DFT results

formula	symmetry	system	theory	remark	result	expt.
CdI2-type zirconium ditelluride	-	Sn_Zr center, 1/9 substitution	HSE12s	-	N(E) within ~0.4 eV of EF 0.207 states/eV per atom	-
Ti3CN2	P21/m	Si substituting for C, 1 in 4	SG4	-	N(E) within ~0.4 eV of EF 0.387 states/eV per atom	-
Sc-Rh-In-Ga compound Sc4RhInGa2	R-3m, No. 166	(11-20) slab, 11.8 Å thin film	MACE-MPA-0 (machine-learned potential)	-	surface formation energy 1.0 J m⁻²	-
Pt-Al compound Pt2Al3	P-3m1, No. 164	Ga_Pt center, 1/18 substitution	r2SCAN+SOC	-	N(E) within ~0.4 eV of EF 0.149 states/eV per atom	-
La2IrRhP2O2	P-4m2, No. 115	In_Rh center, 1/4 substitution	r2SCAN meta-GGA	-	lattice constant a 4.088 Å; doped-site bond distance d_avg, averaged over the 4 nearest neighbours 2.531 Å; relative variation of the volume per atom 2.356 %	-
alpha-cristobalite silica (001)	-	8.8 Å thin film	SCAN	-	calculated band gap 4.2 eV	bulk SiO2 (phase not stated): band gap 8.8 eV (approximate value)
Pt-Au compound PtAu2	P-3m1, No. 164	(11-20) slab, 5.7 Å thin film	r2SCAN meta-GGA	-	average nearest-neighbor distance ⟨dNN⟩ 2.713 Å; geometric slab thickness excluding atomic radii 4.165 Å; shortest interatomic distance 2.669 Å	-
Fe2P2O7	C2/m	(010) surface, 8.0 Å film	r2SCAN meta-GGA	-	average nearest-neighbor distance ⟨dNN⟩ 1.616 Å; geometric slab thickness excluding atomic radii 6.718 Å; shortest interatomic distance 1.513 Å	-
lithium scandium bismuth oxide LiSc2BiO6	R3, No. 146	neutral Cu_i center, 40-atom simulation cell, with respect to the elemental phases	DFT (PBEsol)	-	formation energy 0.4 eV	-
Mg-In-Bi compound MgInBi	Pnma, No. 62	(001) slab, 12.8 Å thin film	DFT (PBEsol)	-	N(E) within ~0.2 eV of EF 0.287 states/eV per atom	-
Hf2PtSe4S2	Cm, No. 8	-	rev-vdW-DF2	doubtful	CBM effective mass 0.96 m₀	-
YSbO3	R3m, No. 160	-	r2SCAN meta-GGA	-	CBM effective mass 0.68 m₀	-
Sc3AsTe	P21/m, No. 11	-	r2SCAN meta-GGA	-	N(E) within ~0.4 eV of EF 0.748 states/eV per atom	-
IrBiSe	P213	(001) surface, 12.6 Å film	HSE06 hybrid DFT	-	surface formation energy 1.0 J m⁻²	-
zinc titanium nitride	I-42d, No. 122	neutral V_Zn center, 40-atom simulation cell, with respect to the elemental phases	MACE-MPA-0+D3(BJ) (machine-learned potential)	-	formation energy 3.8 eV	-
titanium molybdenum carbide Ti2MoC3	Pnma, No. 62	(001) slab, 9.1 Å thin film	HSE06 hybrid DFT	-	calculated band gap 0.0 eV	-
LiH4AsCO3	P21/c, No. 14	-	DFT-LDA	-	calculated band gap 4.4 eV	-
francium lutetium selenide FrLuSe2	R-3m, No. 166	(11-20) slab, 6.2 Å thin film	HSE12s	doubtful: it includes the strain energy of another functional's geometry	surface formation energy 0.5 J m⁻²	-
Ca-V-Ir compound Ca2VIr3	P63/mmc, No. 194	(10-10) slab, 4.7 Å thin film	HSE06 hybrid DFT	-	N(E) within ~0.2 eV of EF 0.639 states/eV per atom	-
PtSSe	-	I_Se center (site 3 of 4) in a sheet, 1/12 substitution	r2SCAN+SOC	doubtful: it includes the strain energy of another functional's geometry	ΔE_sub 1.2 eV	-
Sr-Mg-Rh compound SrMg2Rh	R3m, No. 160	-	DFT (PBEsol)	-	B0 40 GPa	-
indium aluminum phosphide In2AlP3	Pm, No. 6	neutral P_i center, 24-atom simulation cell	r2SCAN meta-GGA	doubtful: the moment doesn't fit the electron count, so bands are partly filled on this k-mesh	M_tot per cell 0.778 Bohr magnetons; highest spin moment of any atom 0.197 Bohr magnetons	-
Li2InGaS4	I-4	Ge substituting for In, 1 in 4	DFT (PBEsol)	doubtful	ΔE_sub 1.6 eV	-
strontium calcium germanide SrCaGe	P4/nmm, No. 129	-	optB88-vdW	-	calculated largest spacing between adjacent energy levels near the Fermi level 0.388 eV; calculated occupied-unoccupied gap 0.388 eV	-